DFT results

[r²SCAN+rVV10] Sr2ZnInN [P21/m]: V/N = 25 Å^3/atom